DFT results

- MgZrRhCu (space group F-43m), Hf substituting for Zr, 1 in 8: r2SCAN meta-GGA electronic density of states near the Fermi level (within about 0.4 eV) 0.657 states/eV per atom
- Co3AlSi5 (space group C2/c), (110) surface, 9.7 Å film: HSE06 hybrid DFT WF 4.7 eV
- Al4GaSe7 (space group Pmn21), neutral Al vacancy (VAl) (site 1 of 2), 24-atom supercell, referenced to the pure elements: DFT-LDA (remark: doubtful: it includes the strain energy of another functional's geometry) defect formation enthalpy ΔH_f 3.2 eV
- ZnAgHf (space group P-6m2), (11-20) face, slab thickness = 11.3 Å: DFT (PBEsol) calculated VBM–CBM gap 0.0 eV
- PtSnO4 (space group I41md), F replacing O (FO) (next to 1 Pt and 2 Sn), 1 in every 16 substituted: HSE06 hybrid DFT cell parameter a 6.590 angstrom, cell parameter along the c axis 6.382 angstrom, average bond length at the dopant site (3 nearest neighbors) 2.160 angstrom, volumetric strain based on volume per atom 1.694 %
- RhNb, (101)-cut slab, approximately 11 Å thick: DFT (PBEsol) WF 4.4 eV
- InRh3 (space group I4/mmm), (1 0 0) face, slab thickness = 7.9 Å: r2SCAN+SOC WF 4.8 eV
- Ge2STe (space group R3m), (11-20) face, slab thickness = 6.0 Å: DFT (PBEsol) ionization energy 4.8 eV
- Pd3Ge (space group Pnma), (0 1 0) face, slab thickness = 3.9 Å: r2SCAN meta-GGA electronic density of states near the Fermi level (within about 0.2 eV) 0.502 states/eV per atom
- Rh3Te8 (space group R-3): vdW-DF-cx electronic density of states near the Fermi level (within about 0.4 eV) 0.361 states/eV per atom
- Mg2Cd3Te5 (space group C2), (100) surface, 20.4 Å film: HSE03 CBM depth below vacuum 4.1 eV
- Ge6S3SeTe2 (space group P1): r2SCAN meta-GGA calculated largest gap near E_F 0.276 eV, calculated E_gap (HOMO-LUMO) 0.276 eV
- AlCo7 (space group Fm-3m): DFT-LDA electronic density of states near the Fermi level (within about 0.4 eV) 1.514 states/eV per atom, near-E_F spin polarization -44.07 %, maximum spin magnetic moment on a single atom 1.364 μ_B
- Cu3ZrHf (space group Cmcm), (0 1 0) face, slab thickness = 12.6 Å: r2SCAN+SOC WF 3.4 eV
- GaZnTiHf (space group I-4m2), (1 0 0) face, slab thickness = 6.2 Å: HSE06 hybrid DFT WF 3.9 eV
- YLaGeSe (space group R3m): r2SCAN meta-GGA average volume per atom 28 Å³ per atom